DFT results

r2SCAN predicts that MgHg3SeTe3 (R3m) (-0.8% biaxial strain in the (0001) plane) has a lattice constant a of 4.536 Å, a lattice constant c of 44.79 Å, a ρ_calc of 6.792 g/cm^3, a mean distance to the closest neighbouring atom of 2.757 Å, a shortest center-to-vertex distance in the Hg coordination polyhedron of 2.669 Å and a longest Hg bond length in the first coordination shell of 2.848 Å. PET-MAD-S 1.6 (machine-learned potential) predicts that Ag3Au3TaNbS8 (C222) has a modulus of rigidity (Hill average) of 13.91 GPa, an E_Hill of 35.64 GPa, a maximum phonon frequency at Γ (simulation cell) of 396.3 cm⁻¹, a ΔE_mix vs. P-4m2 Ag6TaNbS8 and P-4m2 Au6TaNbS8 of -4.814 meV/atom, a Voigt-Reuss-Hill Poisson ratio ν_VRH of 0.281 and an isotropic aggregate V_P of 2.856 km/s. LDA predicts that lithium magnesium gallium oxide (LiMgGaO3) (#44) (remark: doubtful) has a m_h* (harmonic average over directions) of 1.587 m_0. PBEsol predicts that CdAuNaSiS2Se2 (#1) (remark: without LO-TO splitting) has a top zone-centre optical mode of 526 cm⁻¹.